MgCu8 in I4/mmm, No. 139; r2SCAN; magnetic moment per atom: 0.00 μ_B/atom
Heusler ScNi2Ga; r²SCAN+rVV10; calculated density: 7.26 g/cm^3; E_hull (compound itself excluded from the hull): 22 meV/atom; cohesive energy per atom: 4.84 eV atom⁻¹; DOS at EF: 0.57 per eV per atom